First-principles data

GaAl5P3As3 (space group Pmm2), neutral P vacancy (site 3 of 3), 24-atom cell
functional: r²SCAN
mean radial displacement of the defect's first coordination shell (positive outward): -0.089 Å
maximum host-atom displacement: 0.965 Å

SrGeF, (11-20)-oriented slab, approximately 8 Å thick, indexed in the ordered unit cell, with Pb on the outermost Ge sites
functional: BLYP
ionization potential (IP): 2.83 eV